## rock-salt cerium monosulfide
DFT-HSE06 results
calculated band gap: 0.00 eV
measured: band gap 0 eV (cubic, metallic, no gap)

## 211 MAX phase AlCTa2, at a pressure of 5 GPa
DFT-HSE06 results
calculated band gap: 0.00 eV
measured: AlCTa2 (211 MAX phase, P63/mmc) at ambient pressure: band gap 0 eV (a metal, no gap)

## InNi5P (P4/mmm)
r2SCAN+rVV10 results
calculated band gap: 0.00 eV

## GaPdPt2Sc4 (R-3m)
r2SCAN+SOC results
calculated band gap: 0.00 eV

## TiAl3-type Pt3V, +1.5% biaxial strain parallel to (100)
DFT-r2SCAN results
calculated band gap: 0.00 eV

## Br6Cs2HgPd (I4/mmm), uniaxial strain ε = -2% along [100]
GW (G₀W₀@PBEsol) results
calculated band gap: 2.22 eV

## Ga2Nb3Ru3 (R3m), cell parameters taken from V3Ru3Ga2
r2SCAN+SOC results
calculated band gap: 0.00 eV

## HfTaTe6Zr (Cm)
rVV10 results
calculated band gap: 0.00 eV